Al(CH3)2BrCl adsorbed on the ZrAl3(110) surface, D0₂₃ structure, Al-terminated / r²SCAN+rVV10//rev-vdW-DF2 (remark: the same calculation in rev-vdW-DF2 missed its lab check) / ΔE_f (vs. Al(s), HBr(g), CH4(g), HCl(g), H2(g)) -2.84 eV
Ir(CH3C(O)CHC(CH2)O)(C2H4)2 on Ir(100) / r²SCAN+rVV10//rev-vdW-DF2 (remark: the same calculation in rev-vdW-DF2 missed its lab check; a bond is so stretched that an adsorbate may be little more than its pieces) / formation energy relative to Ir(s), CH4(g), H2O(g) and H2(g) 7.13 eV
NH2NH(ads) on Mo(110) with an initial acetylacetonate coverage of 2.3 per nm², 1.75 nm² cell, acac: acetylacetonate / r²SCAN+rVV10//rev-vdW-DF2 (remark: the same calculation in rev-vdW-DF2 missed its lab check on clean surfaces; the layer has a lower arrangement that the search missed) / ΔE_form (ref. NH3(g) and H2(g)) 0.03 eV
CH2OH(ads) on Cl-precovered Rh(211) with an Cl areal density of 5.6 × 10^14 cm⁻², 1.07 nm² cell / optB88-vdW//rev-vdW-DF2 (remark: the same calculation in rev-vdW-DF2 missed its lab check on clean surfaces) / formation energy relative to CH4(g), H2O(g) and H2(g) 0.95 eV / adsorption energy relative to that on the clean surface (positive = destabilized) 0.41 eV
CH3O* on CO-precovered Ru(10-15), 8.9 CO nm⁻², 1.35 nm² cell / r²SCAN+rVV10//rev-vdW-DF2 (remark: the same calculation in rev-vdW-DF2 missed its lab check on clean surfaces; the layer rearranges into a higher form than its reference, and a lower one may exist; the search may have missed a lower arrangement of the layer) / formation energy relative to CH4(g), H2O(g) and H2(g) 0.14 eV / adsorption energy relative to that on the clean surface (positive = destabilized) 0.19 eV
O vacancy near the interface of nitrided SiO2 on 4H-SiC(11-20), 4.6 Å into the amorphous SiO2 from interface 1, at a site bonded to 2 Si, Fermi level at the VBM of 4H-SiC, against O2 molecules / r2SCAN meta-GGA (remark: one site in one model; not checked against measurements) / formation energy of the defect with charge q = +2 6.45 eV / formation energy of the defect with charge q = +1 7.06 eV / formation energy of the defect with charge q = 0 5.47 eV
Ni(CH3CH(CH3)NC(CH3)NC(CH3)CH3)(iPr-amd) adsorbed on Al-terminated NiAl(100), iPr-amd: N,N'-diisopropylacetamidinate / RPBE//rev-vdW-DF2 (remark: the same calculation in rev-vdW-DF2 missed its lab check) / formation energy relative to Ni(s), CH4(g), NH3(g) and H2(g) 16.79 eV
Cl on O's site in amorphous In-Ga oxide (In:Ga = 1:5), at an O site originally bonded to Ga at 1.87 Å, Ga at 1.91 Å, Ga at 1.92 Å, Fermi level at the conduction band minimum, against ½Cl2 and ½O2 / HISS (remark: a learned potential made the glass; not checked against measurements; one site in one model; includes a lasting rearrangement of the glass) / formation energy at charge +1 2.74 eV
atomic Ru adsorbed on Al/Ru-terminated RuAl(110) / r²SCAN+rVV10//rev-vdW-DF2 (remark: the same calculation in rev-vdW-DF2 missed its lab check; the slab's lower magnetic state isn't used) / E_form relative to bulk Ru 1.58 eV
O vacancy near the interface of orthorhombic HfO2(100) on amorphous SiO2, 5.7 Å into the orthorhombic HfO2 from interface 2, at a site bonded to 3 Hf, Fermi level at the VBM of orthorhombic HfO2, against O2 molecules / r2SCAN meta-GGA (remark: one site in one model; a nearby site is lower; a lower state of another sort isn't counted; not checked against measurements) / formation energy of the defect with charge q = +2 0.73 eV
substitutional fluorine impurity (F_O) in amorphous In-Ga-Zn-O of composition In:Ga:Zn = 1:1:2, at an O site originally bonded to Ga at 1.82 Å, Zn at 1.96 Å, Zn at 1.97 Å, Fermi level at the conduction band minimum, against ½F2 and ½O2 / DD-PBE0 (remark: a learned potential made the glass; not checked against measurements; one site in one model; includes a lasting rearrangement of the glass) / formation energy at charge -1 0.79 eV
interstitial F in amorphous InGaZnO4 of low density (5.24 g/cm³), at a site where it rests at charge -1 as a fluoride ion, with F bonded to In at 2.16 Å, In at 2.18 Å, Fermi level at the conduction band minimum, against ½F2 / HSE06 (relaxed in HSE06) (remark: a learned potential made the glass; not checked against measurements; one site in one model) / formation energy at charge -1 -3.38 eV
a Si vacancy near the interface of HfO2/SiO2 on Si(110), 0.8 Å into the Si from interface 1, the upper (110) face of Si against SiO2, at a site bonded to 1 O + 3 Si, Fermi level at the VBM of Si, against Si / HSE06 hybrid DFT (remark: one site in one model; not checked against measurements) / formation energy of the defect with charge q = +2 2.29 eV
atomic Al adsorbed on Al-terminated θ-CuAl2(001) precovered with 8.2 F per nm², 1.83 nm² cell / optB88-vdW//rev-vdW-DF2 (remark: the same calculation in rev-vdW-DF2 missed its lab check on clean surfaces; the surface itself rearranges; may include a further rebuilding of the surface) / E_form relative to bulk Al 0.45 eV
Si vacancy defect near the (111) Si/SiO2 interface, 1.9 Å into the Si from interface 1, at a site bonded to 4 Si, Fermi level at the VBM of Si, against Si / HISS (remark: one site in one model; not checked against measurements) / formation energy of the defect with charge q = +2 3.32 eV / formation energy of the defect with charge q = +1 3.30 eV
SiH2CH3 on Co/Si-terminated CoSi(100) in the presence of preadsorbed chlorine (8.5 × 10¹⁴ atoms/cm²), 1.17 nm² cell / r²SCAN+rVV10//rev-vdW-DF2 (remark: the same calculation in rev-vdW-DF2 missed its lab check on clean surfaces; the surface itself rearranges; the layer rearranges into a higher form than its reference, and a lower one may exist; the slab's lower magnetic state isn't used) / formation energy relative to CH4(g), SiH4(g) and H2(g) 0.25 eV / adsorption energy relative to that on the clean surface (positive = destabilized) 1.50 eV
CH2CCHCC on Al/Cu-terminated η2-CuAl(001) (axis setting b < c < a) / optB88-vdW//rev-vdW-DF2 (remark: the same calculation in rev-vdW-DF2 missed its lab check) / ΔE_form (ref. CH4(g) and H2(g)) 6.39 eV
O vacancy in the vicinity of the a-SiO2/a-La2O3 interface, 5.8 Å into the amorphous La2O3 from interface 2, at a site bonded to 3 La, Fermi level at the VBM of amorphous La2O3, against O2 molecules / HISS (remark: one site in one model; not checked against measurements) / formation energy of the defect with charge q = +1 1.36 eV / formation energy of the defect with charge q = 0 6.17 eV
NiCl adsorbed at 5.7 Cl nm⁻² precoverage on the Ni-terminated δ-Ni2Si(100) surface (axes b<a<c), 1.05 nm² cell / optB88-vdW//rev-vdW-DF2 (remark: the same calculation in rev-vdW-DF2 missed its lab check on clean surfaces; an adsorbed state may be short-lived) / energy of formation from Ni(s), HCl(g) and H2(g) -1.05 eV / adsorption energy relative to that on the clean surface (positive = destabilized) 0.29 eV
an N vacancy near the interface of Al2SiO5 on GaN(0001), 1.5 Å into the GaN from interface 1, the Ga face, (0001), of GaN against Al2SiO5, at a site bonded to 4 Ga, Fermi level at the VBM of GaN, against N2 molecules / HISS (remark: one site in one model; not checked against measurements) / formation energy of the defect with charge q = 0 4.50 eV / formation energy of the defect with charge q = -1 7.76 eV / formation energy of the defect with charge q = -3 17.62 eV
SiH2CH3 adsorbate on the Si termination of TaSi2(10-12) with an existing N(CH3)2 adlayer (3.9 N(CH3)2 nm⁻²), 1.53 nm² cell / r²SCAN+rVV10//rev-vdW-DF2 (remark: the same calculation in rev-vdW-DF2 missed its lab check on clean surfaces; the surface itself rearranges) / formation energy relative to CH4(g), SiH4(g) and H2(g) -0.66 eV / adsorption energy relative to that on the clean surface (positive = destabilized) 0.24 eV
Hf/N-terminated HfN(100) with adsorbed CHCHCHCH / rev-vdW-DF2 (remark: this method missed its lab check) / ΔE_form (ref. CH4(g) and H2(g)) 4.14 eV
O_i near the a-Al2O3/a-InGaZnO4 interface, 4.1 Å into the amorphous InGaZnO4 from interface 2, bonded to 1 Ga + 1 O + 1 Zn at charge 0, bonded to 1 Al + 2 In + 1 Zn at charge -2, Fermi level at the VBM of amorphous InGaZnO4, against O2 molecules / r2SCAN meta-GGA (remark: one site in one model; includes a wider rearrangement of the stack; not converged with the cell's size; its depth differs with its charge; not checked against measurements) / formation energy of the defect with charge q = -2 1.97 eV
Ga_As defect near the HfO2-on-GaAs(110) interface, 1.1 Å into the GaAs from interface 1, the upper (110) face of GaAs against HfO2, at a site bonded to 3 Ga + 1 Hf, Fermi level at the VBM of GaAs, against α-Ga and grey As / HSE06 hybrid DFT (remark: one site in one model; a hybrid's energy for a metal is a doubtful reference; not checked against measurements) / formation energy of the defect with charge q = +2 2.15 eV / formation energy of the defect with charge q = +1 1.86 eV / formation energy of the defect with charge q = 0 1.66 eV
EtCp adsorbed on Ni/Si-terminated NiSi(111) precovered with 1.9 (EtCp) per nm², 1.54 nm² cell / optB88-vdW//rev-vdW-DF2 (remark: the same calculation in rev-vdW-DF2 missed its lab check on clean surfaces) / ΔE_form (ref. CH4(g) and H2(g)) 5.21 eV
O vacancy near the Al2O3/In-terminated InP(001) interface, 0.1 Å into the amorphous Al2O3 from interface 1, the upper cation-terminated (001) face of InP against Al2O3, at a site bonded to 1 Al + 2 In, Fermi level at the VBM of InP, against O2 molecules / HISS (remark: one site in one model; includes a wider rearrangement of the stack; not converged with the cell's size; a lower structure may be missing; not checked against measurements) / formation energy of the defect with charge q = +2 3.49 eV
O vacancy near the Al2O3/As-terminated In0.5Ga0.5As(001) interface, 5.2 Å into the amorphous Al2O3 from interface 1, the upper As-terminated (001) face of In0.5Ga0.5As against Al2O3, at a site bonded to 3 Al, Fermi level at the VBM of In0.5Ga0.5As, against O2 molecules / HSE06 hybrid DFT (remark: one site in one model; not converged with the cell's size; a lower structure may be missing; not checked against measurements) / formation energy of the defect with charge q = +2 4.59 eV
interstitial O in amorphous In2O3, mean over sites, Fermi level at the conduction band minimum, against ½O2 / DD-PBE0 (remark: a learned potential made the glass; not checked against measurements, and a related check on crystals missed) / formation energy at charge -2 -0.86 eV
Co/Si-terminated CoSi2(110) with adsorbed CH2C(C)NCCHN / optB88-vdW//rev-vdW-DF2 (remark: the same calculation in rev-vdW-DF2 missed its lab check) / formation energy relative to CH4(g), NH3(g) and H2(g) 7.51 eV
O vacancy in the vicinity of the a-SiO2/a-Y2O3 interface, 1.3 Å into the amorphous SiO2 from interface 1, at a site bonded to 2 Si + 1 Y, Fermi level at the VBM of amorphous Y2O3, against O2 molecules / HISS (remark: one site in one model; includes a wider rearrangement of the stack; not converged with the cell's size; not checked against measurements) / formation energy of the defect with charge q = +2 0.41 eV / formation energy of the defect with charge q = +1 3.67 eV
SiH3SiH2(ads) on Si-terminated t-MoSi2(112) (Cl precoverage = 8.1 nm⁻²), 1.24 nm² cell / RPBE//rev-vdW-DF2 (remark: the same calculation in rev-vdW-DF2 missed its lab check on clean surfaces; the surface itself rearranges; the layer rearranges into a higher form than its reference, and a lower one may exist; the layer has a lower arrangement that the search missed; may include a further rebuilding of the surface) / ΔE_form (ref. SiH4(g) and H2(g)) 1.29 eV / adsorption energy relative to that on the clean surface (positive = destabilized) 1.66 eV
PtOCp adsorbed on Pt(111) / rev-vdW-DF2 (remark: this method missed its lab check; an adsorbate's ring lies on the surface, and has nearly left its metal) / formation energy relative to Pt(s), CH4(g), H2O(g) and H2(g) 6.41 eV